Computed values

With DFT-LDA, we obtain for Pca2_1 ZrO2:Y with 6.25% Y on the cation sublattice and 1.56% compensating plus 1.56% uncompensated V_O on the O sublattice (zero stress, one Zr30Y2O62 special quasirandom structure (SQS)) (remark: not checked against measurements) a Hill average of the bulk modulus, KH of 216 GPa and a G_VRH of 96 GPa.
With r²SCAN + Boltzmann transport with a constant mean free path, we obtain for LiPd2Sn (Fm-3m) (r2SCAN structure) (remark: this method missed its lab check; the lattice has imaginary phonons at 295 K in one or more functionals; the bands' parts of the mean Hall coefficient nearly cancel, so unequal scattering could change even its sign) a Hall carrier concentration nH at 295 K (from the magnitude of the mean RH) of 112 ×10²² cm⁻³ and a Hall mobility per nm of mean free path at 295 K of 0.0675 cm2/V·s.
Calculations on adsorbed BOCH(CH2N(CH3)2)(CH3) on the (111) surface of nickel with rev-vdW-DF2 yield a nearest surface Ni distance from adsorbate B of 1.96 Å, a nearest surface Ni distance from adsorbate N of 2.19 Å, an adsorbate B–O bond length of 1.35 Å, an adsorbate O–C bond length of 1.46 Å, a longest C-C bond length in the adsorbate of 1.54 Å and a longest carbon-nitrogen bond length in the adsorbate of 1.49 Å.
Calculations on MoF6 adsorbed on clean W(110) (1.13 nm² of surface per supercell) with optB88-vdW//r²SCAN+rVV10 (remark: not checked against measurements) yield a molecular E_ads, negative for exothermic adsorption of -2.76 eV.
With r²SCAN, we obtain for P42/nmc-phase ZrO2 whose cation sites are 3.12% Mg and whose O sites are 1.56% vacant, the vacancies compensating the dopant (polar-phase (111) in-plane lattice, ε∥ = +1%, this phase in its lowest-energy epitaxial orientation, single quasirandom Zr31MgO63 supercell) (remark: not checked against measurements) a shortest pseudocubic lattice parameter of 5.108 Å, a median of the three pseudocubic lattice parameters of 5.110 Å and a longest pseudocubic lattice parameter of 5.232 Å.
Calculations on silver diffusion by exchange with a vacancy in cubic TiN (Fm-3m) (Ti-site substitutional–vacancy pair, vacancy also on the Ti site) with r²SCAN yield a net Bader charge of the Ag atom in the transition state of 0.47 e, a m_Ag at the TS of 0.0 Bohr magnetons, a relaxation volume at the saddle point of 9.3 Å^3, a minimum Ag-N distance at the transition state of 2.10 Å and a minimum Ag-Ti distance at the transition state of 2.47 Å.
Calculations on the band of the Hf-O stretch of OH bonded to Hf (mixed with the Zr-O stretch of O bonded to Hf and Zr; one mode per cell) at the reacting site after the step Hf-O-H* + ZrCl4 → Hf-O-ZrCl3* + HCl (earlier: HfCl4 binds at O-H and loses Cl as HCl, then H2O replaces the grafted group's Cl with OH, releasing HCl (three times)) on Q³ α-cristobalite SiO2(101) surface (4.9 SiOH nm⁻²) (computational cell 1.6 nm² in area) with r²SCAN+rVV10 (remark: such values missed their lab check in r2SCAN+rVV10; the product may have lower forms) yield a band position (harmonic approximation) of 637 cm-1 and a harmonic vibrational frequency upon H-to-D isotopic substitution of 623 cm-1.
Calculations on the reaction Al(C2H5)* + F* + Zn(C2H5)2(g) → Al(C2H5)2* + ZnF(C2H5)(g) at a top Al atom (originally bonded to 2 O and 2 F) on amorphous Al2O3 with 7.2 F/nm² (periodic surface cell, 1.11 nm² in area) with RPBE//r²SCAN+rVV10 (remark: not checked against measurements; a state may be metastable; one patch of a glass that a learned potential made; the surface is metastable, as it has a lower form) yield a ΔE of ligand uptake of 1.03 eV.